Within r2SCAN with semicore states, an In atom (bonded to 5 O at 2.06 to 2.51 Å) in amorphous InGaZnO4 (a-InGaZnO4) (pristine structure from quench run 4) (remark: such values missed their lab check, which had only other elements; a learned potential made the glass) is found to have a ¹¹⁵In C_Q of 326 MHz.